DFT results

formula	case	theory	remark	activation energy relative to the separately adsorbed reactants [eV]
reaction MoF6* + Si* → MoF5* + SiF* on the Mo(111) surface	-	rev-vdW-DF2	this method missed its lab check; the path may rise further; only an estimate, as no saddle converged	0.37
reaction BH3* + Cl* → BH2* + HCl* on Ir(111) precovered with 7.8 Cl per nm²	slab area 1.03 × 10⁻¹⁴ cm² per cell	rev-vdW-DF2	this method missed its lab check on clean surfaces' barriers; the layer rearranges into a higher form than its reference, and a lower one may exist; the search may have missed a lower arrangement of the layer; further bonds break past the saddle	0.88